| formula | symmetry | case | functional | remark | formation enthalpy [eV/atom] |
|---|---|---|---|---|---|
| As1 Te3 | R3m | - | GGA-PBEsol | - | 0.1 |
| aluminium tantalate (AlTaO4) | P-4m2 | - | r2SCAN meta-GGA | - | -3.0 |
| Co1 Ni1 Pt2 | Pmm2 | - | GGA-PBE | - | -0.1 |
| sodium cobalt silicate (Na2CoSiO4) | C2/m | - | GGA-PBEsol | - | -1.9 |
| Al1 La2 O6 Sc1 | P4/mmm | - | DFT-LDA | - | -3.7 |
| tungsten trisulphide (WS3) | P6/mmm | - | r2SCAN meta-GGA | doubtful: it includes the strain energy of another functional's geometry | -0.1 |
| hafnium germanate (HfGeO4) | P-4m2 | - | GGA-PBE | doubtful: it includes the strain energy of another functional's geometry | -2.3 |
| Li3NO4 | Pnma | - | MACE-MPA-0+D3(BJ) (machine-learned potential) | - | -1.4 |
| Ba1 Br2 F2 Mg1 | Cm | - | GGA-PBE | - | -2.8 |
| Al2 Co4 Nb1 Ti1 | P-4m2 | - | PW91 | doubtful: it includes the strain energy of another functional's geometry | -0.3 |
| Al3 Ga2 N6 Sc1 | P3m1 | - | r2SCAN meta-GGA | - | -1.3 |
| Hf1 Pt1 S4 | P2/m | - | PBE+D3(BJ) | - | -1.0 |
| Al2 Ba1 Ge2 La1 | Pmm2 | - | GGA-PBE | - | -0.5 |
| C2 N5 Ti7 | C2/m | C2/m order with 48% unlike pairs | r2SCAN meta-GGA | doubtful: it includes the strain energy of another functional's geometry | -1.7 |
| Hf1 O6 Pb2 Ti1 | Pmm2 | - | GGA-PBE | doubtful: it includes the strain energy of another functional's geometry | -2.4 |
| Hf2 Pt2 S1 Se7 | P3m1 | - | optB86b-vdW | doubtful: it includes the strain energy of another functional's geometry | -0.9 |